Computed values

- otherwise H-passivated Ge(110) surface, reaction B2H6(g) → BH3* + BH3(g) (dissociative adsorption) at two bonded surface atoms (bare Ge and bare Ge), in-plane supercell area 1.36 nm²: r2SCAN+rVV10 (remark: the saddle covers only part of the step) change in activation energy on including ZPE, with the adsorbed state as the initial state -0.07 eV, zero-point vibrational contribution to the energy of the activated complex, relative to the separated reactants -0.04 eV
- α-cristobalite SiO₂(101) at a single-silanol coverage of 4.9 groups/nm², etch step (*O)3SnF + HF(g) → (*O)2SnF2···*OH (HF adding across the Sn-O back bond; Sn in place of the reacting Si atom), A_cell = 1.63 nm²: r2SCAN+rVV10 (remark: a lower adsorbed state, with the proton already passed, may exist) ΔE_ZPE, adsorbed reactant to TS -0.03 eV, ZPE(adsorbed reactant state) − ZPE(separated reactants) 0.04 eV
- otherwise hydrogen-covered silicon (001)-(2×1) surface, reaction BH2* + H* → BH* + H2(g) (elimination from an adsorbed fragment; the group's H leaves with the other site's H) at the two atoms of one dimer (Si-BH2 and Si-H), in-plane supercell area 2.36 nm²: r2SCAN+rVV10 zero-point correction to the activation barrier -0.13 eV
- silicon (001) with a three-layer germanium overlayer and a clean (2×1) surface, reaction BH3(g) → BH2* + H* (dissociative adsorption) at the two atoms of one dimer (bare Ge and bare Ge), in-plane supercell area 2.36 nm²: r2SCAN+rVV10 change in activation energy on including ZPE, with the adsorbed state as the initial state -0.05 eV, zero-point vibrational contribution to the energy of the activated complex, relative to the separated reactants 0.04 eV, change in the pre-reaction adsorption energy on including ZPE 0.09 eV, change in the product's energy relative to the separated reactants on including ZPE 0.06 eV